formula, symmetry, case, functional, remark, result
ordered K1.5Li0.5O, Ibam, -, GGA-PBEsol, -, effective mass of electrons 0.41 mₑ
β-Sn, -, -0.8% (100) biaxial strain, r2SCAN meta-GGA, -, density of electronic states g(E) within roughly 0.2 eV on either side of the Fermi level 0.440 states/eV per atom; mean carrier speed at the Fermi energy 13.33 10⁵ m/s; strain energy E_s 0.836 meV per atom; average of the two in-plane principal stresses (tension taken as positive) -0.640 GPa
CsBaSrO6I, R3, -, HSE06 hybrid DFT, doubtful: it includes the strain energy of another functional's geometry, formation energy referenced to the R3 phases of CsSr2O6I and CsBa2O6I 5.948 meV per atom
YCo2SiSb, I4mm, -, GGA-PBEsol, -, magnetic moment per atom 0.17 Bohr magnetons per atom
Hg2GeSiAs4, I-42m, -, PET-MAD-S 1.6 (machine-learned potential), -, bulk elastic modulus 65 GPa
Sc2MnCo2Sn, P-3m1, -, MACE-MPA-0 (machine-learned potential), without LO-TO splitting, maximum zone-center phonon frequency (no LO-TO splitting) 235 cm⁻¹
CuBiTiS4, Imma, -, HSE06 hybrid DFT, -, formation energy -0.80 eV per atom
HfSn4S6Se4, P3m1, -0.75% (0001) biaxial strain, rVV10, -, strain energy E_s 1.104 meV per atom; average of the two in-plane principal stresses (tension taken as positive) -0.970 GPa